praseodymium sesquioxide (P-3m1, No. 164) by GGA-PBEsol => density of states within about 0.2 eV of the Fermi level 2.182 states/eV per atom, spin polarisation near the Fermi level 100 %, largest spin moment on one atom 1.857 μB
ordered Ta0.25Nb0.75 (Pm-3n, No. 223) by GGA-PBE (remark: doubtful) => density of states within about 0.2 eV of the Fermi level 1.308 states/eV per atom